Simulation summary

Formula, System, Method, Remark, Stable charge state q at EF = EV (InP) [e], "q(EF = E_CBM), InP [e]"
H interstitial near the interface between HfO2 and In-terminated InP(001), "6.2 Å into the InP from interface 2, the lower cation-terminated (001) face of InP against HfO2, bonded to 1 P at charge +1, bonded to 1 In at charge -1", TASK, one site in one model; shallow levels aren't counted; its depth differs with its charge, 1, -1